Calculated properties

EAM (force field) run on AlCuNi (010) surface (Cm, monoclinic), 5.5 Å film finished: surface energy per unit area = 1.56 J m⁻²
MACE-MPA-0+D3(BJ) (machine-learned potential) run on Li2NbBiO6 (R-3), (11-20) surface, 7.8 Å film finished: surface energy per unit area = 1.04 J m⁻²
r²SCAN+SOC run on BiPdHf (110) surface (I4mm, tetragonal), 7.2 Å film (remark: doubtful: it includes the strain energy of another functional's geometry) finished: surface energy per unit area = 1.01 J m⁻²
PET-MAD-S 1.6 (machine-learned potential) run on CaF2-type nickel disilicide (111) surface, 12.4 Å film finished: surface energy per unit area = 1.26 J m⁻²
GGA-PBEsol run on InCdNiLi (110) surface (F-43m, cubic), 4.5 Å film (remark: doubtful: it includes the strain energy of another functional's geometry) finished: surface energy per unit area = 0.94 J m⁻²
BLYP run on Al4P3As (11-20) surface (R3m, rhombohedral), 9.8 Å film (remark: doubtful: it includes the strain energy of another functional's geometry) finished: surface energy per unit area = 0.71 J m⁻²
MS2 run on GaInAsSb (P3m1), (11-20) surface, 8.7 Å film (remark: doubtful: it includes the strain energy of another functional's geometry) finished: surface energy per unit area = 0.48 J m⁻²
r²SCAN run on Nb2CSb MAX phase (11-20) surface, 8.3 Å film finished: surface energy per unit area = 1.90 J m⁻²
GGA-PBEsol run on Hf2Mo2CN (Cmmm), (100) surface, 10.4 Å film finished: surface energy per unit area = 2.36 J m⁻²
PET-MAD-S 1.6 (machine-learned potential) run on Pd2GeSi (100) surface (P2_1, monoclinic), 9.9 Å film finished: surface energy per unit area = 0.76 J m⁻²
RPBE run on Zn3MgS4 (11-20) surface (P3m1, trigonal), 3.8 Å film (remark: doubtful: it includes the strain energy of another functional's geometry) finished: surface energy per unit area = 0.31 J m⁻²
DFT-LDA run on B2 CoAl (Pm-3m), (110) surface, 5.9 Å film finished: surface energy per unit area = 2.58 J m⁻²
GGA-PBE run on Al2PAs (R3m), (11-20) surface, 11.9 Å film finished: surface energy per unit area = 0.78 J m⁻²
r²SCAN+D3(BJ)-ATM run on MgZn2O3 (P3m1), (11-20) surface, 6.5 Å film finished: surface energy per unit area = 1.40 J m⁻²
PET-OMat-S (machine-learned potential) run on scheelite zirconium germanate (001) surface, 8.0 Å film finished: surface energy per unit area = 0.84 J m⁻²
GGA-PBE run on rutile-type iridium dioxide (100) surface, 11.2 Å film (remark: doubtful: it includes the strain energy of another functional's geometry) finished: surface energy per unit area = 1.88 J m⁻²
PET-OMAD-S (machine-learned potential) run on Sn2ZnPt (10-10) surface (P-3m1, trigonal), 11.4 Å film finished: surface energy per unit area = 0.83 J m⁻²
GGA-PBE run on TiHfSi2 (100) surface (Pmn2_1, orthorhombic), 5.5 Å film (remark: doubtful: it includes the strain energy of another functional's geometry) finished: surface energy per unit area = 1.88 J m⁻²
MACE-MPA-0 (machine-learned potential) run on Co2GeSi (P21), (100) surface, 8.9 Å film finished: surface energy per unit area = 1.43 J m⁻²
GGA-PBE run on Al2InNP2 (11-20) surface (P3m1, trigonal), 3.7 Å film finished: surface energy per unit area = 0.22 J m⁻²
GGA-PBE run on NiAs-type titanium(II) sulfide (10-10) surface, 8.3 Å film (remark: doubtful: it includes the strain energy of another functional's geometry) finished: surface energy per unit area = 1.20 J m⁻²
DFT-LDA run on GeSnSTe (11-20) surface (R3m, rhombohedral), 8.3 Å film (remark: doubtful: it includes the strain energy of another functional's geometry) finished: surface energy per unit area = 0.38 J m⁻²
PET-OMat-S (machine-learned potential) run on Mo2WTa (110) surface (Fm-3m, cubic), 6.7 Å film finished: surface energy per unit area = 2.91 J m⁻²
GGA-PBE run on delta′-niobium mononitride (10-10) surface, 10.3 Å film finished: surface energy per unit area = 2.22 J m⁻²